SiH₂(OH)-H + H₂O₂ reaction (Si–H oxidation, aqueous), multistep oxidation in 1 M etchant with 3 extra explicit solvent waters by LC-ωPBE-D3(BJ)/SMD//B3LYP-D4 (remark: this method missed its lab check) -> Gibbs energy barrier at 25 °C (largest rise from the reactants or any minimum reached first) 127.3 kJ/mol, log10 of the Eyring rate per bond in s⁻¹ (25 °C, 1 mol/L of etchant) -9.5
outward C diffusion at the Ni-terminated (100) surface of δ-Ni₂Si, b < a < c, 1.9 C/nm², deeper (2.15–4.3 Å) to shallower (≤ 2.15 Å) most stable site by BEEF-vdW + harmonic transition-state theory on rescaled rev-vdW-DF2 geometries and vibrations (remark: not checked against measurements; the saddle leads to a state with a displaced host atom) -> log10 of the rate constant in s⁻¹ (200 °C) 6.3, log10 of the rate constant in s⁻¹ (300 °C) 7.5, log10 of the rate constant in s⁻¹ (400 °C) 8.4
hexagonal La₂O₃, Al atom occupying a La lattice site complexed with a Hf atom occupying a La lattice site, most stable geometry for each charge state by HSE06 hybrid DFT (remark: not checked against measurements) -> transition level above valence band (+1/-1) 4.80 eV, pressure coefficient of the transition level's height above the valence band (+1/-1) 12 meV/GPa, pressure coefficient of the transition level's depth below the conduction band (+1/-1) -7 meV/GPa
initially bare Al(111), then modified (added Br: 3.6 per nm²), recoil ejection of AlBr from the surface, kick along the outward normal to the group AlBr as a whole with ligands that it shared with its neighbours, which has 9 Al-Al and 1 Br-Al bonds to the surface and whose Al lies 2.66 Å below the highest atom, 0.83 nm² cell at 0 K by r²SCAN molecular dynamics (remark: this method missed its lab check on differences between elements' cohesive energies; the threshold for a recoil of one of its atoms alone could be quite different) -> threshold recoil energy 3.13 eV, ratio of the threshold recoil energy to the frozen-atom removal energy 1.15
Si nitride Si-N scission by H₃PO₄ (Si(NHSiH₃)(NH₂)₂-NH₂ cluster, aqueous phase), 3 added explicit waters, c(etchant) = 1 mol/L, along the associative path by ωB97M-V/C-PCM//B3LYP-D4 (remark: this method missed its lab check) -> Gibbs energy of the fourth intermediate relative to the separated reactants (adduct, 25 °C) -30.3 kJ/mol, Gibbs energy of the fifth intermediate relative to the separated reactants (adduct, 25 °C) -91.1 kJ/mol
wurtzite GaN (P6₃mc), Be atom occupying a Ga lattice site complexed with a N vacancy defect, net charge +2 e by r2SCAN meta-GGA -> Bader charge of Ga (mean over 2 atoms 3.8 Å from the defect's centre) 1.61 e, Bader charge of N (mean over 2 atoms 4.2 Å from the defect's centre) -1.59 e
hydroxylated monoclinic ZrO2(001), with 7.5 bridging OH per nm², surface O atom (bonded to H and 2 Zr; accepting an H bond from O, donating an H bond to O; 0.2 Å below the adsorbate-free surface's top heavy atom) beside reacted acetic acid (split into C2H3O2 (on Zr) and H (on O)), coverage 0.93 per nm² by r²SCAN on r²SCAN+rVV10 geometries (remark: other products may be lower) -> Bader charge of O (ground state) -1.36 e, Bader charge of O (with the core hole, counting its charge) -0.84 e
formation of GaFCl₂(H₂O) and Ga(OH)₃(H₂O) from HF and Ga(OH)₂(OGaCl₂(H₂O))(H₂O) in aqueous solution, undissociated species, c = 1 mol/L, pure H2O as implicit solvent only by ωB97M-V/SMD//B3LYP-D4 (remark: checked against only a few measurements; the continuum hydrates HF too weakly) -> Gibbs energy of reaction at 25 °C 4.3 kJ/mol, electronic energy of reaction 20.6 kJ/mol
non-crystalline In-Ga oxide of metal composition In:Ga = 2:1, O atom (bonded to 3 In and 1 Ga at 2.01 to 2.22 Å), melt-quench model no. 8, without defects by HSE06 on r²SCAN geometries (remark: such values missed their lab check; a learned potential made the glass) -> quadrupole coupling C_Q of ¹⁷O -2.12 MHz
gaseous HfCl(NH3), name: amminechlorohafnium by G0W0@ωB97X-D3(BJ)//ωB97X-D3(BJ) (remark: not checked against measurements) -> binding energy of occupied level 1 (counted from the highest, with levels of like energy grouped) 5.6 eV, binding energy of occupied level 2 (counted from the highest, with levels of like energy grouped) 5.9 eV, binding energy of occupied level 3 (counted from the highest, with levels of like energy grouped) 6.6 eV, binding energy of occupied level 4 (counted from the highest, with levels of like energy grouped) 10.9 eV, binding energy of occupied level 5 (counted from the highest, with levels of like energy grouped) 11.7 eV, binding energy of occupied level 6 (counted from the highest, with levels of like energy grouped) 14.7 eV
low-density a-InGaZnO₄ (ρ = 5.24 g/cm³), O atom (bonded to 1 Ga and 2 Zn; 2.75 Å from the defect) at an O vacancy with one H 2.4 Å away (charge -1; as H on metal; the missing O was bonded to 1 Ga and 2 Zn; the metals nearest to the vacant site are Zn at 1.5 Å, Ga at 1.6 Å, Zn at 1.6 Å, Zn at 3.5 Å and Ga at 3.6 Å) by LAK on r²SCAN geometries (remark: such values missed their lab check; a learned potential made the glass; metals trap two of the electrons, and in HSE06 such forms are almost never as stable as charge +1) -> quadrupole coupling C_Q of ¹⁷O 4.70 MHz
surface reaction Ru(C₆H₆)(chd)(ads) → Ru(C₆H₆)(ads) + chd(ads) on Ru(101̄5), chd: 1,3-cyclohexadiene by harmonic transition-state theory on r²SCAN+rVV10//rev-vdW-DF2 (remark: the same calculation in rev-vdW-DF2 missed its lab check on barriers; an adsorbate's ring lies on the surface, and has nearly left its metal; the barrier may be too low, as DFT didn't follow the whole path; DFT didn't follow the whole path) -> log10 of the forward rate constant in s⁻¹ (200 °C) 9.0, log10 of the forward rate constant in s⁻¹ (300 °C) 9.7, log10 of the forward rate constant in s⁻¹ (400 °C) 10.2
cubic BN (F4̄3m), C atom occupying a N lattice site complexed with a Si atom occupying a B lattice site, charge +1, spin 1/2, about C3v symmetry, nucleus: N with 4 B at 1.56 Å, 4.95 Å from the atom with the most spin, mean of 3 alike by r²SCAN on HSE06 geometries (remark: probably depends on the cell's size) -> quadrupole coupling eQVzz/h of ¹⁴N 0.09 MHz, net spin on the atom (in its Voronoi cell) 0.015 electrons
HfO₂/nitrided SiO₂/Si(001), O atom (bonded to 2 Si at 1.64 to 1.66 Å with an angle of 139°; 2.0 Å from the defect's centre; 0.1 Å into the Si from the Si/SiO2 interface at the channel's lower face) at a Si dangling bond (backed by two Si and one O) with added F (charge 0; 0.2 Å into the amorphous SiO2 from the Si/SiO2 interface at the channel's lower face) in a stack by r²SCAN ΔSCF on HSE06 geometries (remark: atoms' shifts narrowly missed their lab check; one small model of the interface; includes this model's interface dipole) -> core-level O 1s binding-energy shift (relative to the mean line inside the amorphous SiO2 on the channel's upper face without the defect) -0.71 eV
lone molybdenum adatom on a pseudomorphic Ir monolayer film on Cu(111) by r²SCAN+rVV10 (remark: the added element's arrangement is assumed) -> energy change on exchange with a surface atom 0.347 eV
amorphous In-Ga-Zn oxide (In:Ga:Zn = 1:4:1), O atom (bonded to 3 Ga; 3.43 Å from the defect) at an O vacancy (charge +2; the missing O was bonded to 2 Ga and 2 Zn; nearest metals Ga at 2.0 Å, Zn at 2.4 Å, Ga at 2.8 Å, Zn at 2.9 Å and Zn at 3.3 Å) by HSE06 on r²SCAN geometries (remark: such values missed their lab check; a learned potential made the glass) -> quadrupole coupling C_Q of ¹⁷O 5.86 MHz
bare InAs(110), band of the Hf-Cl stretch of Cl bonded to Hf (the lower in wavenumber of 2 such; one mode per cell) at the reacting site after the step HfCl4 → HfCl3* + Cl*, 1.6 nm² cell by r²SCAN+rVV10 (remark: not checked against measurements; noisy force constants; the product may have lower forms) -> infrared intensity (per cell, field normal to the surface) 0.0 km/mol
In-Ga-Zn oxide (amorphous, 2:1:3 metal atomic ratio), Zn atom (bonded to 4 O at 1.86 to 2.09 Å), melt-quench model no. 3, without defects by r2SCAN meta-GGA (remark: such values missed their lab check; a learned potential made the glass) -> quadrupole coupling C_Q of ⁶⁷Zn -27.7 MHz, field-gradient asymmetry η 0.49
H-Si(100) surface (2×1, 1 H on each dimer atom), etch step I2(g) → I (held as an anion, near the surface but with no covalent bond to it) + I (on a further Si), with the surface's Si-Si parted, and Si-H formed (the first reaction of I2 near the Si-Si back bond of (*Si)SiI3; once the site has reacted with 2 HI), periodic slab with a lateral area of 1.18 nm² by rev-vdW-DF2//r²SCAN+rVV10 (remark: r2SCAN+rVV10 missed its lab check on barriers; another bond may react more easily; the saddle covers only part of the step) -> activation barrier (from the adsorbed state) 0.95 eV, transition-state energy (relative to the separated reactants) 0.37 eV, reverse barrier 0.36 eV, overall barrier (largest rise from any state to a later one) 0.95 eV
zinc-blende InP (F-43m), vanadium (V, which isn't a vacancy) on In's site, in the growth that favours it most, with chemical potentials relative to the elements of -1.68 eV for V and -0.52 eV for In by r²SCAN+rVV10 with HSE06 band edges (remark: not checked against measurements) -> formation energy with Fermi level at valence band top (charge +1) 1.42 eV, formation energy with Fermi level at valence band top (charge 0) 1.49 eV, formation energy with Fermi level at valence band top (charge -1) 3.09 eV, formation energy with Fermi level in mid gap 1.49 eV
zinc blende Si₀.₅Ge₀.₅, Ga atom occupying a Si lattice site complexed with an interstitial H atom, an ordered alloy, charge -1, spin 1/2, about Cs symmetry, nucleus: Si with 4 Ge at 2.38 to 2.40 Å, 8.23 Å from the atom with the most spin by HSE06 hybrid DFT (remark: this charge is never the stable one; probably depends on the cell's size; the isotropic part lacks core polarization) -> isotropic ²⁹Si hyperfine coupling a -20.4 MHz, axial ²⁹Si hyperfine coupling b (A∥ = a + 2b) -0.85 MHz
In-Ga-Zn oxide (amorphous, 3:2:1 metal atomic ratio), Ga atom (bonded to 5 O at 1.84 to 2.00 Å), melt-quench model no. 6, without defects by r2SCAN meta-GGA (remark: such values missed their lab check; a learned potential made the glass) -> quadrupole coupling C_Q of ⁷¹Ga -15.7 MHz, field-gradient asymmetry η 0.86
O₂ as a molecular interstitial in an amorphous oxide with cation composition Ga:Zn = 2:1, averaged over sites lining the voids by HISS + transition-state theory with r²SCAN prefactors (remark: a learned potential made the glass; not checked against measurements; it may sooner change its charge at most sites; a lower hop is often missed; one hop doesn't show how mobile it is) -> log10 of the lowest-barrier hop's rate per second (charge 0, O2 moves to another place, at 100 °C) -10.1, log10 of the lowest-barrier hop's rate per second (charge 0, O2 moves to another place, at 250 °C) -3.9, log10 of the lowest-barrier hop's rate per second (charge 0, O2 moves to another place, at 400 °C) -0.4
non-crystalline In-Ga oxide of metal composition In:Ga = 1:5, Ga atom (neighbours O at 1.81, 1.84, 1.85 and 1.87 Å; nearest metal Ga at 3.01 Å; 4.33 Å from the defect) at an O vacancy with one H 2.8 Å away (charge 0; as H on metal; the missing O was bonded to 1 In and 2 Ga; the metals nearest to the vacant site are Ga at 2.1 Å, In at 2.2 Å, Ga at 2.6 Å, In at 2.8 Å and Ga at 3.2 Å) by HSE06 on r²SCAN geometries (remark: not checked against measurements; a learned potential made the glass; this method's Ga and In couplings were 30 to 70% too small in two measured radicals; the isotropic part lacks core polarization; this form is never the stable one in HSE06) -> isotropic ⁶⁹Ga hyperfine coupling 49.8 MHz, principal ⁶⁹Ga hyperfine value (smallest in size) 47.8 MHz, principal ⁶⁹Ga hyperfine value (middle in size) 48.1 MHz, principal ⁶⁹Ga hyperfine value (largest in size) 53.4 MHz
β-Si₃N₄(0001) functionalized with OH at 6.0/nm² and NH at 6.0/nm², band of the bend of NH bonded to two Si (mixed with the antisymmetric Si-N stretch of NH bonded to two Si; 2 modes per cell) at the reacting site after the step O-H* + HfCl4 → O-HfCl3* + HCl, lateral cell size 1.5 nm² by r²SCAN+rVV10 (remark: such values missed their lab check in r2SCAN+rVV10; the product may have lower forms) -> harmonic wavenumber (intensity-weighted mean) 1189 cm-1, harmonic wavenumber with D in place of H 1038 cm-1
the gas-phase ligand exchange Al(CH3CH(CH3)O)(CH3)2 + GeH4 → AlH(CH3)2 + GeH3OCH(CH3)2 by PW6B95-D3(BJ)//ωB97X-D3(BJ) (remark: not checked against measurements; the saddle lies below the separated products) -> activation enthalpy at 298 K (from separated reactants, singlet path) 37.9 kJ/mol
clean (100) face of germanium with p(2×2)-ordered buckled dimers, band of the antisymmetric C-H stretch of CH3 bonded to N (the higher in wavenumber of 2 such; 6 modes per cell) at the reacting site after the step Hf(NEtMe)4 → Hf(NEtMe)3* + NEtMe*, lateral cell size 1.3 nm² by r²SCAN+rVV10 (remark: the product may have lower forms) -> mean length of the stretching bonds 1.094 Å, Cartesian force constant between the bond's two atoms (along the bond) 29.3 eV/Å²
monoclinic ordered Ga₀.₁₂₅Al₀.₈₇₅N (Cm), Pt atom occupying a Ga lattice site, ordered alloy by r2SCAN meta-GGA (remark: the spin is unsure) -> unpaired electrons (charge -3) 0.0, local moment on the Pt atom (charge +2, in its PAW sphere) 0.42 μB, local moment on the Pt atom (charge +1, in its PAW sphere) 0.86 μB, local moment on the Pt atom (charge 0, in its PAW sphere) 1.39 μB, local moment on the Pt atom (charge -1, in its PAW sphere) 0.99 μB, local moment on the Pt atom (charge -2, in its PAW sphere) 0.54 μB
non-crystalline In-Zn oxide of metal composition In:Zn = 1:3, O atom (bonded to 2 In and 2 Zn; 2.56 Å from the defect) at interstitial H (charge -1; as a hydroxyl; nearest metals Zn at 2.5 Å, Zn at 2.6 Å, Zn at 2.7 Å, Zn at 2.7 Å and In at 2.9 Å) by r2SCAN meta-GGA (remark: not checked against measurements; a learned potential made the glass; it may ionize in a larger cell; metals trap two of the electrons, and in HSE06 such forms are almost never as stable as charge +1; includes a lasting rearrangement of the glass; without the cell's charged background, about 0.2 eV higher per unit of positive charge; with the core hole its sign may differ) -> initial-state O 1s binding-energy shift (relative to its element's mean in the defect-free film) -0.32 eV, initial-state O 1s binding-energy shift (relative to the same atom without the defect) -0.03 eV
fluorinated monoclinic HfO2(-111), with 18.3 F per nm², Si atom (bonded to 3 H and Si; 2.2 Å above the adsorbate-free surface's top heavy atom) of intact adsorbed Si2H6, coverage 0.76 per nm² by r²SCAN ΔSCF on r²SCAN+rVV10 geometries (remark: its lab check passed, but had no case like this; the surface is metastable, as it has a lower form) -> core-level Si 2p3/2 binding energy (from the vacuum level of the adsorbate-free surface, calibrated to one measured line) 106.34 eV
MoP adsorbed on the Mo/N-terminated (001) surface of β-Mo₂N by RPBE//rev-vdW-DF2 (remark: the same calculation in rev-vdW-DF2 missed its lab check) -> formation energy (against Mo(s), PH3(g) and H2(g)) 0.00 eV
HF-induced cleavage of the Si-C bond of SiF₃-CH₂Cl in water (cluster model of an as-deposited or plasma-treated low-k film), 3 added explicit waters, c(etchant) = 1 mol/L, along the associative path by r²SCAN-D4/SMD//B3LYP-D4 (remark: this method missed its lab check) -> Gibbs energy of the reactant complex relative to the separated reactants (25 °C) 25.2 kJ/mol, Gibbs energy of the first transition state relative to the separated reactants (Si-F forms, Si-O forms and H transfer, 25 °C) 55.3 kJ/mol, Gibbs energy of the intermediate relative to the separated reactants (adduct, 25 °C) 20.1 kJ/mol, Gibbs energy of the second transition state relative to the separated reactants (Si-C breaks and H transfer, 25 °C) 111.8 kJ/mol, Gibbs energy of the product complex relative to the separated reactants (25 °C) -98.5 kJ/mol